When a neutral vacant carbon site (site 1 of 2) in Ge₂SiC (Cm, monoclinic) (32-atom cell, from the pure elements) is calculated with optB88-vdW (remark: doubtful: it includes the strain energy of another functional's geometry), the E_form is 0.5 eV.
When a two-dimensional crystal of magnesium titanium oxide MgTiO₃ is calculated with PBEsol, the ionization potential (IP) is 5.2 eV.
When the (112̄0) surface plane of CdGeN₂ (P3m1, trigonal) (9.8 Å film) is calculated with PW91, the electron affinity χ is 4.7 eV.
When the (101̄0) surface plane of ordered Si₀.₅Sn₀.₅ (P6₃mc, hexagonal) (7.3 Å film, hydrogen-capped) is calculated with r2SCAN, the electron affinity χ is 3.5 eV.
When a neutral vacant nitrogen site (next to 3 Ti and 3 Zr) in hafnium zirconium titanium nitride HfZrTiN₃ (P3m1, trigonal) (24-atom cell, from the pure elements) is calculated with PBEsol, the E_form is 3.2 eV.
When Zn5S2Se2Te (Imm2) is calculated with PBEsol, the lowest zone-center optical phonon frequency (negative if imaginary) is 47.53 cm-1.
We ran PET-OMat-S (machine-learned potential) on the (0001) surface plane of C40 NbSi₂ (4.4 Å film) (remark: doubtful) and found that its γ_surf is 1.9 J m⁻².
When GaAl3N4 (P3m1) (under +3% of biaxial strain in the (0001) plane) is calculated with PBEsol, the lattice constant a is 3.224 angstrom and the c is 9.912 angstrom.
We ran LDA on the (010) surface plane of Al₃AsSb₂ (Imm2, orthorhombic) (12.7 Å film) and found that its ionization potential (IP) is 5.1 eV.
We ran RPBE on the yttrium aluminum nitride YAl₃N₄ (I4/mmm, tetragonal) and found that its computed band gap is 2.1 eV.
When a two-dimensional crystal of BP (P6₃/mmc, hexagonal) (3 layers) is calculated with rev-vdW-DF2, the electron affinity χ is 5.1 eV.
When the (010) surface plane of ordered SnS₀.₅Te₀.₅ (Cm, monoclinic) (8.5 Å film) is calculated with PBEsol, the γ_surf is 0.3 J m⁻².
We ran PBE on the (101̄0) surface plane of δ′-NbN (P6₃/mmc, hexagonal) (10.2 Å film) and found that its vacuum work function is 3.1 eV. As measured, NbN (phase not stated) has a work function of 3.92 eV.
We ran r2SCAN on ScAlN2 (C2/m) and found that its computed maximum gap around the Fermi energy is 1.173 eV and its computed HOMO-LUMO gap is 1.173 eV.
When intermetallic FePtNi₂ (Pmmm, orthorhombic) is calculated with PET-OMat-S (machine-learned potential), the V/N is 12 A^3/atom.
We ran rigid-ion Morse (force field) on the (001) surface plane of anatase-type ZrO₂ (I4₁/amd, tetragonal) (8.1 Å film) and found that its γ_surf is 1.7 J m⁻². In experiments on ZrO2 (monoclinic, P21/c), the mean surface energy is 2.9 J/m² (surface enthalpy, hydrated surface, averaged over facets, calorimetry on nanoparticles).